We ran r²SCAN+rVV10 on trigonal Th<sub>2</sub>Y<sub>3</sub>P<sub>4</sub> (P-3m1, no. 164) and found that its theoretical band gap is 0.00 eV.
We ran DFT-HSE06 on Cs2PdCl6 (Fm-3m) and found that its theoretical band gap is 2.58 eV.
When orthorhombic Cd<sub>3</sub>SbI<sub>3</sub> (Amm2, no. 38) is calculated with DFT-HSE06, the theoretical band gap is 1.48 eV.
When BiIn2Te2 (P-3m1) is calculated with DFT-HSE06, the theoretical band gap is 0.43 eV.
When rhombohedral FeCrB<sub>2</sub>O<sub>6</sub> (R32, no. 155) is calculated with r²SCAN+rVV10, the theoretical band gap is 1.23 eV.
When PtAl3 (Cmcm) is calculated with DFT-r2SCAN, the theoretical band gap is 0.00 eV.
We ran DFT-r2SCAN on tetragonal In<sub>2</sub>SrSe<sub>4</sub> (I422, no. 97) and found that its theoretical band gap is 2.24 eV.
We ran DFT-HSE06 on monoclinic LaB<sub>4</sub>N<sub>5</sub> (P2<sub>1</sub>, no. 4) and found that its theoretical band gap is 3.54 eV.